Formula & Symmetry & Case & Functional & Remark & Result \\
\hline
hexagonal WC & P-6m2, no. 187 & freestanding NW (wire axis ∥ [10-10], D = 0.83 nm), 26 atoms per repeat, as W13C13, 300 K, current along the wire & PBEsol on rescaled r2SCAN geometries & not checked against measurements; the k-mesh may miscount a channel & ballistic conductance G$_b$ 2.11 G₀; ballistic Landauer conductance per cross-sectional area G/A 0.307 ×10¹⁵ S/m²; per-area ballistic conductance ratio (G/A)/(G/A)_bulk 1.01; conductivity relative to bulk at the same constant relaxation time 0.338; percentage of ballistic conductance carried by majority-spin electrons 37 % \\
Ir & Fm-3m & free-standing 1.24 nm diameter [110] nanowire, 23 atoms per repeat, 300 K, current along the wire & RPBE on rescaled r2SCAN geometries & not checked against measurements; functionals differ widely on its moments; its moments gain little, and may vanish with more k-points & ballistic conductance G$_b$ with E$_F$ shifted by -0.2 eV 25.3 G₀; ballistic conductance G$_b$ with E$_F$ shifted by -0.1 eV 25.1 G₀; ballistic conductance G$_b$ with E$_F$ shifted by +0.1 eV 25.9 G₀; ballistic conductance G$_b$ with E$_F$ shifted by +0.2 eV 25.5 G₀ \\
RhAl & Pm-3m & free-standing 1.2 nm diameter [110] nanowire, 36 atoms per repeat, as Al18Rh18, 300 K, current along the wire & r2SCAN meta-GGA & not checked against measurements; a slightly lower magnetic state may exist & ballistic conductance G$_b$ 9.86 G₀; ballistic Landauer conductance per cross-sectional area G/A 0.677 ×10¹⁵ S/m²; per-area ballistic conductance ratio (G/A)/(G/A)_bulk 1.65; conductivity relative to bulk at the same constant relaxation time 1.02 \\
Mo & Im-3m & free-standing 0.94 nm diameter [111] nanowire, 12 atoms per repeat, 300 K, current along the wire & PBEsol + non-self-consistent spin-orbit coupling on rescaled r2SCAN geometries & not checked against measurements; functionals differ widely on its moments; the k-mesh may miscount a channel & ballistic conductance G$_b$ with E$_F$ shifted by -0.2 eV 11.7 G₀; ballistic conductance G$_b$ with E$_F$ shifted by -0.1 eV 11.6 G₀; ballistic conductance G$_b$ with E$_F$ shifted by +0.1 eV 11.9 G₀; ballistic conductance G$_b$ with E$_F$ shifted by +0.2 eV 14.8 G₀ \\
orthorhombic TiSi$_2$ & Fddd, no. 70 & freestanding NW (wire axis ∥ [010], D = 0.95 nm), with a the shortest axis and c the longest, 42 atoms per repeat, as Ti14Si28, 300 K, current along the wire & RPBE on rescaled r2SCAN geometries & not checked against measurements; partly reconstructed from the ideal cut & ballistic conductance G$_b$ with E$_F$ shifted by -0.2 eV 2.66 G₀; ballistic conductance G$_b$ with E$_F$ shifted by -0.1 eV 2.92 G₀; ballistic conductance G$_b$ with E$_F$ shifted by +0.1 eV 3.41 G₀; ballistic conductance G$_b$ with E$_F$ shifted by +0.2 eV 2.81 G₀ \\
Cu & Fm-3m & free-standing 0.57 nm diameter [111] nanowire, 14 atoms per repeat, 300 K, current along the wire & PBEsol on rescaled r2SCAN geometries & not checked against measurements & ballistic conductance G$_b$ with E$_F$ shifted by -0.2 eV 3.75 G₀; ballistic conductance G$_b$ with E$_F$ shifted by -0.1 eV 3.10 G₀; ballistic conductance G$_b$ with E$_F$ shifted by +0.1 eV 2.17 G₀; ballistic conductance G$_b$ with E$_F$ shifted by +0.2 eV 2.96 G₀ \\
tetragonal WSi$_2$ & I4/mmm, no. 139 & freestanding NW (wire axis ∥ [100], D = 0.46 nm), 4 atoms per repeat, as W2Si2, 300 K, current along the wire & RPBE on rescaled r2SCAN geometries & not checked against measurements; the relaxation wasn't fully converged; functionals differ widely on its moments & ballistic conductance G$_b$ 3.68 G₀; ballistic Landauer conductance per cross-sectional area G/A 1.67 ×10¹⁵ S/m²; per-area ballistic conductance ratio (G/A)/(G/A)_bulk 12.8; conductivity relative to bulk at the same constant relaxation time 12.7; percentage of ballistic conductance carried by majority-spin electrons 54 % \\
cubic Ta & Im-3m, no. 229 & freestanding NW (wire axis ∥ [111], D = 1.73 nm), 37 atoms per repeat, 300 K, current along the wire & RPBE on rescaled r2SCAN geometries & not checked against measurements; functionals differ widely on its moments; its moments gain little, and may vanish with more k-points; the k-mesh may miscount a channel & ballistic conductance G$_b$ 23.5 G₀; ballistic Landauer conductance per cross-sectional area G/A 0.763 ×10¹⁵ S/m²; per-area ballistic conductance ratio (G/A)/(G/A)_bulk 0.451; conductivity relative to bulk at the same constant relaxation time 0.264 \\
Rh & Fm-3m & free-standing 0.81 nm diameter [110] nanowire, 10 atoms per repeat, 300 K, current along the wire & r2SCAN meta-GGA & not checked against measurements; magnetic here, unlike the bulk, perhaps spuriously; functionals differ widely on its moments; a lower magnetic state may have been missed & ballistic conductance G$_b$ 9.70 G₀; ballistic Landauer conductance per cross-sectional area G/A 1.47 ×10¹⁵ S/m²; per-area ballistic conductance ratio (G/A)/(G/A)_bulk 0.635; conductivity relative to bulk at the same constant relaxation time 0.491; percentage of ballistic conductance carried by majority-spin electrons 46 % \\
TaN & P-6m2 & free-standing 0.46 nm diameter [10-10] nanowire, 8 atoms per repeat, as Ta4N4, 300 K, current along the wire & PBEsol on rescaled r2SCAN geometries & not checked against measurements; partly reconstructed from the ideal cut; gapped, so only thermal carriers conduct and the value is very unsure & ballistic conductance G$_b$ 0.000 G₀; ballistic Landauer conductance per cross-sectional area G/A 0.000 ×10¹⁵ S/m²; per-area ballistic conductance ratio (G/A)/(G/A)_bulk 0.0002; conductivity relative to bulk at the same constant relaxation time 0.000 \\